Task: estimate the DFT-r2SCAN result for Ir (Fm-3m) (in uniaxial strain normal to (111), lateral lattice held).
Answer: smallest Christoffel matrix eigenvalue ρv² over all directions at 6% tensile strain 130.5 GPa

Q: What does DFT-r2SCAN give for WSi2 (I4/mmm, tetragonal) (C11b structure, (010)[100] shear, all other stress components relaxed)?
A: The stiffness of the softest long-wavelength acoustic mode at a shear strain of 14% is 112.0 GPa.

Q: What does DFT-r2SCAN give for AlNi (Pm-3m, cubic) (stretched along [110], otherwise unconstrained) (remark: past the first instability in r2SCAN)?
A: The smallest Christoffel matrix eigenvalue ρv² over all directions at 10% tensile strain is 5.7 GPa, the smallest Christoffel matrix eigenvalue ρv² over all directions at 12.5% tensile strain is -1.0 GPa and the smallest Christoffel matrix eigenvalue ρv² over all directions at 20% tensile strain is -13.3 GPa.

Q: What does DFT-r2SCAN give for TiN (Fm-3m, cubic) (sheared along [1-10] on the (110) plane with hydrostatic pressure held at 4 GPa, remaining stresses relaxed, stress and strain referenced to the hydrostatically compressed crystal)?
A: The stiffness of the softest long-wavelength acoustic mode at a shear strain of 10.5% is 128.0 GPa.